Simulation summary

According to rev-vdW-DF2 on r²SCAN+rVV10 geometries, the reaction Si-O + H2O → Si-OH + H-O of one molecule with one Si-O bond in amorphous MgSiO3 (at one 1.62 Å bond picked as typical, with the attacked Si bonded to 4 O, and the leaving O to 2 Si at an angle of 122° to the bond) (remark: the same calculation in r2SCAN+rVV10 missed its lab check on reaction energies; a learned potential made the glass; other bonds change too; the search is unsure in glasses with a metal; the attacked bond doesn't fully break) has a reaction energy (from the free gas and the empty glass, negative if favourable) of 0.71 eV.

According to r²SCAN+rVV10//rev-vdW-DF2, the reaction hfac* + O* → CF3C(O)CC(CF3)O* + OH* on Rh(111) (hfac: hexafluoroacetylacetonate) (remark: not checked against measurements; the slab's lower magnetic state isn't used) has a reaction energy (each species adsorbed separately) of 0.55 eV.

According to r²SCAN+rVV10, the reaction O-H* + SiH4 → O-SiH3* + H2 on amorphous SiO2 with 4.1 OH/nm² (1.45 nm² cell) (remark: not checked against measurements; one patch of a glass that a learned potential made; the slab has a lower form) has a reaction energy (from the separated reactants to the adsorbed products) of -0.87 eV, a reaction energy (from the separated reactants to the separated products) of -0.84 eV and a desorption energy of the gaseous product of 0.03 eV.

According to r²SCAN+rVV10//rev-vdW-DF2, the reaction cyclo[CCCHCHCH]* → CHCHCHCC* on Ni-terminated δ-Ni2Si(100) (axes b < a < c) (remark: not checked against measurements) has a reaction energy (each species adsorbed separately) of 0.66 eV.

At the optB88-vdW//r²SCAN+rVV10 level, the reaction O-H* + HfCpCl3 → O-Hf(C5H5)Cl2* + HCl (HfCpCl3 = trichloro(cyclopentadienyl)hafnium) on TiN(111) terminated by a full O overlayer where the next N plane would sit, with one H per three O (0.93 nm² cell) (remark: not checked against measurements; other bonds change too) shows a reaction energy (from the separated reactants to the adsorbed products) of -1.27 eV, a reaction energy (from the separated reactants to the separated products) of -0.86 eV and a desorption energy of the gaseous product of 0.41 eV.

At the optB88-vdW//rev-vdW-DF2 level, the reaction H2O* + Cl* → HCl* + OH* on Si-terminated NbSi2(10-12) (remark: not checked against measurements) shows a reaction energy (each species adsorbed separately) of 0.37 eV.

According to rev-vdW-DF2, the reaction CH3N(CH3)CH2CHN(CH2)CH3* → CH3N(CH3)CH2CN(CH2)CH3* + H* on Si-terminated NiSi2(111) (remark: not checked against measurements) has a reaction energy (each species adsorbed separately) of -0.21 eV.

According to rev-vdW-DF2, the reaction Ru(cymene)(tmm)* + O* → Ru(cymene)* + CH2C(CH2)CH2O* on Ru(0001) (cymene: p-cymene, tmm: trimethylenemethane) (remark: this method puts whole depositions too far uphill) has a reaction energy (each species adsorbed separately) of -1.79 eV.